{"formula": "MgBe2Zn2S5", "sg": "R3m", "case": "(11-20) surface, 5.5 Å film", "xc": "N12-SX", "EA [eV]": 3.09}
{"formula": "Hf2C", "sg": "R-3m", "case": "(11-20) surface, 8.1 Å film", "xc": "r²SCAN", "calculated band-gap energy [eV]": 0.00}
{"formula": "trigonal S5TeTi3", "sg": "P3m1", "case": "Sb substituting for Te, 1 in every 4 substituted", "xc": "HSE06+D3(BJ)", "energy of substitution [eV]": 0.90}
{"formula": "cubic Fe4TiZn", "sg": "F-43m", "xc": "GGA-PBEsol", "remark": "doubtful", "electronic density of states near the Fermi level (within about 0.4 eV) [states/eV per atom]": 0.794, "spin polarisation near the Fermi level [%]": 3.83, "largest single-site spin moment (m_max) [Bohr magnetons]": 1.592}
{"formula": "orthorhombic Al6As5Sb", "sg": "C222", "case": "neutral As vacancy (site 2 of 3), pure-element reservoirs, 24-atom supercell", "xc": "r²SCAN+D4", "E_f [eV]": 4.30}
{"formula": "WSi2C3", "case": "(010) film, about 14 Å thick (on the ordered crystal's own axes)", "xc": "HISS", "calculated band-gap energy [eV]": 0.00}
{"formula": "trigonal Br6Cs2MnSr", "sg": "P-3m1", "xc": "r²SCAN", "net magnetic moment μ [μ_B/atom]": 0.50}
{"formula": "Sr4Cu2Al3", "sg": "C2/m", "case": "(010) surface, 4.0 Å film", "xc": "optPBE-vdW", "vacuum work function [eV]": 2.67}
{"formula": "tetragonal O6Ta2V(100) slab", "sg": "P42/mnm", "case": "7.1 Å thick film", "xc": "PBEsol+SOC", "remark": "not the ground state", "largest single-site spin moment (m_max) [Bohr magnetons]": 2.258, "maximum absolute site-resolved orbital moment m_orb [Bohr magnetons]": 0.046}
{"formula": "tetragonal N4Ti3Zr", "sg": "I4/mmm", "case": "O substituting for N (next to 4 Ti and 2 Zr), 1 in every 16 substituted", "xc": "r²SCAN", "unit cell dimension a [Å]": 4.350, "c lattice constant [Å]": 8.661, "mean distance between the dopant and its 6 nearest neighbours [Å]": 2.266, "ΔV_atom/V_atom [%]": 0.249}
{"formula": "monoclinic In4S3Se3", "sg": "Pm", "case": "two-dimensional crystal, 1-layer", "xc": "EV93", "remark": "doubtful", "EA [eV]": 3.88}
{"formula": "monoclinic Co5FeHf4Mn2", "sg": "C2/m", "xc": "GGA-PBEsol", "cell volume per atom [Å³ per atom]": 13.3}
{"formula": "rhombohedral MoP3TaW", "sg": "R3", "case": "vanadium substituting for Ta, 1 in every 4 substituted", "xc": "GAM", "energy of substitution [eV]": -0.07}
{"formula": "cubic CoIr7", "sg": "Fm-3m", "case": "Rh substituting for Co, 1 in every 4 substituted", "xc": "DFT-LDA", "electronic density of states near the Fermi level (within about 0.4 eV) [states/eV per atom]": 1.156, "spin polarisation near the Fermi level [%]": 2.60, "largest single-site spin moment (m_max) [Bohr magnetons]": 0.587}
{"formula": "monoclinic CdHg2SSe2", "sg": "Cm", "case": "Te substituting for S, 1 in every 6 substituted", "xc": "GGA-PBEsol", "energy of substitution [eV]": 0.46}
{"formula": "orthorhombic CuNbSn(010) slab", "sg": "Pnma", "case": "7.8 Å thick film", "xc": "BEEF-vdW", "vacuum work function [eV]": 4.37}
{"formula": "KGeVCl6", "sg": "P312", "case": "(11-20) surface, 13.0 Å film", "xc": "PET-OMat-S (machine-learned potential)", "surface formation energy [J m⁻²]": 0.10}
{"formula": "cubic S3SiSr", "sg": "Pm-3m", "xc": "r²SCAN", "cell volume per atom [Å³ per atom]": 20.2}
{"formula": "orthorhombic AuIrLa3", "sg": "Cmcm", "xc": "GGA-PBEsol", "ΔE_f [eV atom⁻¹]": -0.63}
{"formula": "cubic CrFeGaMn", "sg": "F-43m", "case": "neutral Cr vacancy, 32-atom supercell", "xc": "GGA-PBEsol", "remark": "doubtful", "mean outward relaxation of the nearest neighbours around the defect [Å]": -0.009, "displacement d_max of the most displaced host atom [Å]": 0.046}
{"formula": "MgCu2Zn4", "sg": "R-3m", "case": "(0001) surface, 12.4 Å film", "xc": "WC", "electronic density of states near the Fermi level (within about 0.2 eV) [states/eV per atom]": 0.314}
{"formula": "PbGe3O8", "sg": "P2", "xc": "MACE-MPA-0 (machine-learned potential)", "Hill shear modulus [GPa]": 83.71, "VRH Young's modulus [GPa]": 217.9, "highest Gamma-point phonon wavenumber of the calculated cell [cm⁻¹]": 691.5, "PbO2–GeO2 mixing energy (Pbcn endmembers as reference) [meV/atom]": 49.03, "Poisson's ratio (Voigt–Reuss–Hill average)": 0.302, "isotropic aggregate V_P [km s⁻¹]": 6.409}
{"formula": "tetragonal Mg3O4Zn(100) slab", "sg": "P4/nmm", "case": "6.0 Å thick film", "xc": "r²SCAN", "EA [eV]": 2.93}
{"formula": "orthorhombic CuRu6Ta5(001) slab", "sg": "Immm", "case": "13.1 Å thick film", "xc": "rev-vdW-DF2", "remark": "doubtful", "electronic density of states near the Fermi level (within about 0.2 eV) [states/eV per atom]": 0.656}
{"formula": "cubic Cu2GaTi", "sg": "Fm-3m", "case": "Pt substituting for Cu, 1 in every 16 substituted", "xc": "r²SCAN", "unit cell dimension a [Å]": 5.984, "mean distance between the dopant and its 8 nearest neighbours [Å]": 2.648, "ΔV_atom/V_atom [%]": 1.056}
{"formula": "tetragonal Cu6NbSe8Ta", "sg": "I-4m2", "case": "Sb substituting for Se (next to 3 Cu and 1 Ta), 1 in every 16 substituted", "xc": "r²SCAN", "energy of substitution [eV]": 2.11}
{"formula": "Ca2PtAu", "sg": "Fm-3m", "case": "Na substituting for Ca, 1 in 16", "xc": "HISS", "electronic density of states near the Fermi level (within about 0.4 eV) [states/eV per atom]": 0.321}
{"formula": "orthorhombic C3CrTaZr", "sg": "Imm2", "xc": "GGA-PBEsol", "frequency of the lowest Γ-point optical mode (negative values denote imaginary frequencies) [cm⁻¹]": 135.9}
{"formula": "trigonal NiSb2Sn(11-20) slab", "sg": "P3m1", "case": "4.1 Å thick film", "xc": "HSE", "calculated band-gap energy [eV]": 0.00}
{"formula": "HfZrS", "sg": "Imm2", "xc": "GGA-PBEsol", "remark": "doubtful: the average over energy may be far from the value at the Fermi level itself, and can even change the other way", "electronic density of states near the Fermi level (within about 0.4 eV) [states/eV per atom]": 0.517}
{"formula": "monoclinic Br6Na3V(100) slab", "sg": "C2", "case": "6.7 Å thick film", "xc": "r²SCAN+D3(BJ)", "remark": "doubtful: the cells may differ in a second way, such as a distortion that only some of them made, so their differences needn't come from the stated change", "ionization energy [eV]": 6.05}
{"formula": "YbCdSn", "sg": "P-62m", "xc": "SevenNet-0 (machine-learned potential)", "cell volume per atom [Å³ per atom]": 26.4}